Calculated properties

Formula & Symmetry & System & Theory & Result \\
\hline
CoAg3Cu2 & C2/m & - & PBEsol+DMFT & long-time d-shell moment in the paramagnet (maximum over sites) 1.590 μ_B; max. d-shell μ$_{inst}$ 1.828 μ_B; quasiparticle mass renormalisation 6.955 \\
VHf$_3$S$_8$ & P2/m, no. 10 & - & PBEsol+DMFT & long-time d-shell moment in the paramagnet (maximum over sites) 1.044 μ_B; max. d-shell μ$_{inst}$ 1.906 μ_B \\
Zr2NiAsP & P63/mmc & (11-20) surface, 3.8 Å film & PBEsol+DMFT & long-time d-shell moment in the paramagnet (maximum over sites) 0.089 μ_B; max. d-shell μ$_{inst}$ 1.001 μ_B; quasiparticle mass renormalisation 1.094 \\
Nb$_8$B$_3$C & C2/m, no. 12 & - & PBEsol+DMFT & long-time d-shell moment in the paramagnet (maximum over sites) 0.093 μ_B; max. d-shell μ$_{inst}$ 1.708 μ_B; quasiparticle mass renormalisation 1.096 \\